DFT results

1. ordered Ga0.75Al0.25N (space group Pm): the study of doping limits (r2SCAN, against HSE06's band edges) n-type Fermi-level pinning position below the conduction band edge -0.84 eV, p-type doping limit above the VBM 0.27 eV
2. Mg3S2Se (space group Cc): the study of doping limits (r2SCAN, against HSE06's band edges) n-type Fermi-level pinning position below the conduction band edge -0.659 eV, p-type doping limit above the VBM 0.47 eV
3. defect chalcopyrite Al2Te4Zn: the study of doping limits (r2SCAN, against HSE06's band edges) n-type Fermi-level pinning position below the conduction band edge 0.64 eV, p-type doping limit above the VBM 0.53 eV, lower of the two doping limits, each measured into the gap from its band edge 0.53 eV
4. Aurivillius-phase Bi2O9SrTa2 (space group Cmc2_1): the study of doping limits (r2SCAN, against HSE06's band edges) n-type Fermi-level pinning position below the conduction band edge 0.63 eV, p-type doping limit above the VBM 1.39 eV